First-principles data

RbAgSiF6 (P312) was studied in RPA@r2SCAN (remark: doubtful: it includes the strain energy of another functional's geometry), where its energy of formation equals -2.86 eV per atom.
rhombohedral Mg6SnSSe6 (R3m, No. 160) was studied in DFT-r2SCAN, where its energy of formation equals -1.31 eV per atom.
Within rMS-RPBEl, tetragonal Pb3HgTe4 (P4/mmm, No. 123) is found to have an energy of formation of -0.26 eV per atom.
Within r2SCAN+rVV10, rhombohedral Ag2SnWO6 (R3, No. 146) (remark: doubtful: it includes the strain energy of another functional's geometry) is found to have an energy of formation of -1.50 eV per atom.
orthorhombic Ni2CuSn (Pmmn, No. 59) was studied in DFT-PBEsol, where its energy of formation equals -0.19 eV per atom.
tetragonal Pt5Pd (P4/mmm, No. 123) was studied in DFT-HSE06, where its energy of formation equals -0.01 eV per atom.
monoclinic C2H4N2Te2 (P2_1/c, No. 14) was studied in DFT-r2SCAN (remark: doubtful: it includes the strain energy of another functional's geometry), where its energy of formation equals 0.23 eV per atom.
A sheet of GeSbGaTe4 was studied in DFT-r2SCAN, where its energy of formation equals -0.10 eV per atom.
Within DFT-r2SCAN, tetragonal Ni6Zn2N (P4/mmm, No. 123) is found to have an energy of formation of -0.15 eV per atom.
tetragonal Hf4RuRh (P4/mmm, No. 123) was studied in SCAN (remark: doubtful: it includes the strain energy of another functional's geometry), where its energy of formation equals -0.64 eV per atom.
Mn2MoS2Se4 (P3m1) was studied in DFT-HSE06 (remark: doubtful: it includes the strain energy of another functional's geometry), where its energy of formation equals -0.51 eV per atom.
K2NaZrOF5 (I4mm) was studied in DFT-PBEsol, where its energy of formation equals -3.13 eV per atom.
Within DFT-PBEsol, orthorhombic Mg2HgSe2Te (Cmc2_1, No. 36) is found to have an energy of formation of -0.79 eV per atom.
Within MACE-MPA-0+D3(BJ) (machine-learned potential), triclinic HgZnSeTe (P1, No. 1) (P1 ordered phase, 58% dissimilar pairs) is found to have an energy of formation of -0.32 eV per atom.
Within MACE-MPA-0 (machine-learned potential), orthorhombic SrZnGa2 (Cmcm, No. 63) is found to have an energy of formation of -0.35 eV per atom.
Within PET-OMat-S (machine-learned potential), tetragonal Ti3Ru2Al (P4/mmm, No. 123) is found to have an energy of formation of -0.59 eV per atom.